Calculations on the (1 1 0) face of tetragonal Nb5Cu (space group P4/mmm, No. 123) (7.0 Å thick film) with r2SCAN+SOC (remark: doubtful: it includes the strain energy of another functional's geometry) yield an E_surf of 2.30 J/m^2.